Computed values

Ti7Al3B20 (space group P6/mmm) / r²SCAN / bulk modulus B: 236 GPa
Pt<sub>3</sub>Sb (space group Pm-3m, No. 221) / r²SCAN / volume per atom: 16.7 Å³/atom
Cd<sub>2</sub>Al<sub>4</sub>Cr<sub>3</sub>Te<sub>12</sub> (space group C2/m, No. 12) / r2SCAN+rVV10 (remark: the magnetic order is undecided) / magnetic moment: 0.48 μB per atom
indium monoselenide (space group P-3m1, No. 164) / r²SCAN / enthalpy of formation: -0.68 eV atom⁻¹ [measured: InSe (phase not stated): formation enthalpy = -118 kJ/mol, or -0.6115 eV/atom (powder, 298.15 K, uncertainty 13 kJ/mol, auxiliary data not documented, oxygen combustion calorimetry)]